{"formula": "InCu2Gd", "case": "(110) slab, about 9 Å thick, with Hf for the outermost Gd", "xc": "PBEsol", "density of states within about 0.2 eV of the Fermi energy [states/eV per atom]": 0.639, "near-E_F spin polarization [%]": -1.84, "maximum spin magnetic moment on a single atom [μB]": 6.996}
{"formula": "La2PdGa10", "sg": "I4/mmm", "case": "(101) surface, 4.3 Å film", "xc": "HSE06", "density of states within about 0.2 eV of the Fermi energy [states/eV per atom]": 0.334}
{"formula": "TiPt3Si6", "sg": "P3m1", "case": "(11-20) surface, 7.6 Å film", "xc": "r2SCAN", "density of states within about 0.2 eV of the Fermi energy [states/eV per atom]": 0.414}
{"formula": "(0001) RhIr3 surface", "sg": "P6_3/mmc", "case": "4.4 Å film", "xc": "HSE06", "density of states within about 0.2 eV of the Fermi energy [states/eV per atom]": 0.756}
{"formula": "(010) Ir3ZrMg2 surface", "sg": "Cmmm", "case": "20.1 Å film", "xc": "optB88-vdW", "density of states within about 0.2 eV of the Fermi energy [states/eV per atom]": 0.426}
{"formula": "Fe5Pt4Pd", "sg": "P4/mmm", "xc": "r2SCAN", "density of states within about 0.2 eV of the Fermi energy [states/eV per atom]": 0.609, "near-E_F spin polarization [%]": -57.10, "arithmetic mean of the Voigt and Reuss shear moduli [GPa]": 82.54, "E_Hill [GPa]": 218.5, "elastic modulus C11 [GPa]": 364.1, "elastic modulus C12 [GPa]": 85.93}
{"formula": "(100) Ni7HfAs2 surface", "sg": "I4/mmm", "case": "7.4 Å film", "xc": "PBEsol", "density of states within about 0.2 eV of the Fermi energy [states/eV per atom]": 0.827}
{"formula": "(100) PtBaSi3 surface", "sg": "I4mm", "case": "8.8 Å film", "xc": "r2SCAN", "remark": "doubtful", "density of states within about 0.2 eV of the Fermi energy [states/eV per atom]": 0.362}
{"formula": "Ir2Ta", "sg": "Cmmm", "xc": "PBEsol", "density of states within about 0.2 eV of the Fermi energy [states/eV per atom]": 0.477, "arithmetic mean of the Voigt and Reuss shear moduli [GPa]": 161.1, "E_Hill [GPa]": 416.3, "Poisson's ratio ν_H in the Hill approximation": 0.292, "v_L (polycrystal) [km/s]": 5.134, "isotropic aggregate V_S [km/s]": 2.784}
{"formula": "Bi2Ti", "case": "(101) slab, about 9 Å thick, with As for the outermost Bi", "xc": "r2SCAN", "density of states within about 0.2 eV of the Fermi energy [states/eV per atom]": 0.636}
{"formula": "In2RhIr", "sg": "Fm-3m", "xc": "PBEsol", "density of states within about 0.2 eV of the Fermi energy [states/eV per atom]": 0.578, "average v_F [10⁵ m/s]": 3.964}
{"formula": "HgGd", "case": "(110) slab, about 13 Å thick, with La for the outermost Gd", "xc": "r2SCAN", "density of states within about 0.2 eV of the Fermi energy [states/eV per atom]": 0.851, "near-E_F spin polarization [%]": 8.21, "maximum spin magnetic moment on a single atom [μB]": 7.461}
{"formula": "CuSr2", "sg": "I4/mcm", "xc": "N12", "density of states within about 0.2 eV of the Fermi energy [states/eV per atom]": 0.816}
{"formula": "(101) Ga4Mn2Sc surface", "sg": "I4/mmm", "case": "11.9 Å film", "xc": "r2SCAN", "density of states within about 0.2 eV of the Fermi energy [states/eV per atom]": 0.557, "near-E_F spin polarization [%]": -24.87, "maximum spin magnetic moment on a single atom [μB]": 4.026}
{"formula": "(110) InNbTi2 surface", "sg": "P4/mmm", "case": "9.4 Å film", "xc": "r2SCAN", "density of states within about 0.2 eV of the Fermi energy [states/eV per atom]": 1.265}
{"formula": "Al5Rh4Ir", "sg": "P4/mmm", "xc": "r2SCAN+D3(BJ)+SOC", "density of states within about 0.2 eV of the Fermi energy [states/eV per atom]": 0.223}